Calculated properties

Si(100)-(2×1):Br with Br–Si–Si–Br dimers, Mo atom (in Cl2MoO2; bonded to 2 O and 2 Cl, and to Br of the surface) of reacted MoO2Cl2 (turned into BrCl2MoO2 (with Br from the slab, on Si)), surface coverage 0.85 nm⁻² by r2SCAN on r2SCAN+rVV10 geometries (remark: other products may be lower) -> Bader charge of Mo (ground state) 2.37 e